Simulation summary

compound, symmetry, theory, result
AlCu5Si, Cmcm, r2SCAN, minimum Cu–Al interatomic distance 2.35 angstrom; minimum Cu–Si interatomic distance 2.36 angstrom
Pr2I6O18, P2_1/c, r2SCAN, minimum I–O interatomic distance 1.81 angstrom; minimum Pr–O interatomic distance 2.43 angstrom
Sr2PdCu3As4, P-4m2, r2SCAN, color coordinate L* 65; CIELAB a* 14; color parameter b* 2; C* 14
Zn3Pt2La, P6/mmm, r2SCAN, bandwidth of hyperbolic dispersion 0.00 eV; average interband dielectric loss factor ε″ over the 800–2500 nm band 32
Ir4RuNi, Pmmm, r2SCAN, magnitude of the Ni spin magnetic moment with spin-orbit coupling 0.00 μ_B
AlZnTi, Imma, r2SCAN, Ti 3d partial density of states at the Fermi level per eV per Ti atom 0.97; Zn 3d partial density of states at the Fermi level per eV per Zn atom 0.014; Al 3p partial density of states at the Fermi level per eV per Al atom 0.15
Ba3Ca12Mg, P4/mmm, r2SCAN, occupation n_5p per Ba atom 6.0; EF-referenced center of mass of the occupied Ba 5p partial DOS -14.39 eV
(CH3NH3)2AgRuCl6, P-1, r2SCAN+rVV10, enthalpy of formation -0.6 eV atom⁻¹